Simulation summary

crystal, theory, remark, result
"Ti₂AlC(0001)/c-BN(111)B stack, lattice match 3", r2SCAN+rVV10 with HSE06 band edges, this method failed a lab check: a barrier's change between two metals on one substrate, electron barrier height 2.08 eV; hole barrier height 3.72 eV
film of molybdenum on aluminum antimonide (110), r2SCAN with HSE06 band edges, this method failed a lab check: a barrier's change between two contacts on one III–V crystal; this method failed a lab check: a barrier's change between two nitrides or other such compounds on Si or Ge, electron barrier height 0.748 eV; hole barrier height 0.823 eV
titanium(0001)/indium monoselenide (0001) [P6₃/mmc] stack, r2SCAN+rVV10 with HSE06 band edges, this method failed a lab check: a barrier's change between two metals on one substrate, electron barrier height 0.616 eV; hole barrier height 0.505 eV
β-W(110)/SiGe(110) stack, r2SCAN+rVV10 with HSE06 band edges, this method failed a lab check: a barrier's change between two metals on one substrate, electron barrier height 0.636 eV; hole barrier height 0.372 eV
titanium(101̄0)/ruthenium diantimonide (010) stack, r2SCAN+rVV10 with HSE06 band edges, this method failed a lab check: a barrier's change between two metals on one substrate, electron barrier height -0.0916 eV; hole barrier height 0.613 eV
nickel diantimonide (010)/indium fluoride (011̄2) stack, r2SCAN+rVV10 with HSE06 band edges, this method failed a lab check: a barrier's change between two metals on one substrate, electron barrier height 0.991 eV; hole barrier height 5.45 eV
hexagonal cobalt(0001)/strontium carbonate (100) stack, r2SCAN+rVV10 with HSE06 band edges, this method failed a lab check: a barrier's change between two metals on one substrate, electron barrier height 2.71 eV; hole barrier height 3.70 eV
Pmn21 WTe2(001) on P-3m1 SnS2(0001), r2SCAN+rVV10 with HSE06 band edges, this method failed a lab check: a barrier's change between two metals on one substrate, electron barrier height 0.253 eV; hole barrier height 2.03 eV
silver(110)–ML tin selenide interface, r2SCAN+rVV10 with HSE06 band edges, "this method failed a lab check: a barrier's change between two contacts, against spectra", electron barrier height 0.598 eV; hole barrier height 0.947 eV
film of zirconium digermanide on silicon(001), r2SCAN with HSE06 band edges, -, electron barrier height 0.372 eV; hole barrier height 0.747 eV
nickel diantimonide (010)/boron(011̄2) stack, r2SCAN+rVV10 with HSE06 band edges, this method failed a lab check: a barrier's change between two metals on one substrate, electron barrier height 1.83 eV; hole barrier height 0.225 eV
hexagonal lanthanum(0001)/aluminum nitride (101̄0) stack, r2SCAN+rVV10 with HSE06 band edges, this method failed a lab check: a barrier's change between two metals on one substrate, electron barrier height 2.44 eV; hole barrier height 3.21 eV
zirconium monosulfide (001)/aluminum nitride (101̄0) stack, r2SCAN+rVV10 with HSE06 band edges, this method failed a lab check: a barrier's change between two metals on one substrate, electron barrier height 2.44 eV; hole barrier height 3.20 eV
aluminum(100)/potassium bromide (100) stack, r2SCAN+rVV10 with HSE06 band edges, this method failed a lab check: a barrier's change between two metals on one substrate, electron barrier height 2.75 eV; hole barrier height 2.77 eV
Ca-terminated orthorhombic perovskite-structured calcium zirconate (010)–tantalum(110) interface, r2SCAN+rVV10 with HSE06 band edges, -, electron barrier height 0.938 eV
"zirconium tritelluride (001)/gallium arsenide (100) stack, lattice match 2", r2SCAN+rVV10 with HSE06 band edges, this method failed a lab check: a barrier's change between two metals on one substrate, electron barrier height 1.36 eV; hole barrier height -0.0557 eV
palladium monosilicide (011)/titanium dioxide (101) [I4₁/amd] stack, r2SCAN+rVV10 with HSE06 band edges, this method failed a lab check: a barrier's change between two metals on one substrate, electron barrier height 0.0983 eV; hole barrier height 3.49 eV
"vanadium nitride (100)/barium zirconate (100) stack, lattice match 4", r2SCAN+rVV10 with HSE06 band edges, this method failed a lab check: a barrier's change between two metals on one substrate, electron barrier height 1.54 eV; hole barrier height 3.14 eV
gold(111)/CaSnF₆(011̄2) stack, r2SCAN+rVV10 with HSE06 band edges, this method failed a lab check: a barrier's change between two metals on one substrate, electron barrier height 1.77 eV; hole barrier height 6.20 eV
"nickel monoboride (010)/magnesium oxide (100) stack, lattice match 2", r2SCAN+rVV10 with HSE06 band edges, this method failed a lab check: a barrier's change between two metals on one substrate, electron barrier height 4.28 eV; hole barrier height 2.41 eV
monolayer ZrS2 on Nb2CS2, r2SCAN+rVV10 with HSE06 band edges, "this method failed a lab check: a barrier's change between two contacts, against spectra", electron barrier height 0.674 eV; hole barrier height 1.31 eV
titanium(0001)/aluminum nitride (101̄0) stack, r2SCAN+rVV10 with HSE06 band edges, this method failed a lab check: a barrier's change between two metals on one substrate, electron barrier height 2.48 eV; hole barrier height 3.17 eV
β-YF3-structured yttrium fluoride (001)–yttrium(0001) interface, r2SCAN+rVV10 with HSE06 band edges, -, electron barrier height 2.66 eV
film of tungsten disilicide on indium arsenide (110), r2SCAN with HSE06 band edges, this method failed a lab check: a barrier's change between two contacts on one III–V crystal; this method failed a lab check: a barrier's change between two nitrides or other such compounds on Si or Ge, electron barrier height -0.643 eV; hole barrier height 0.892 eV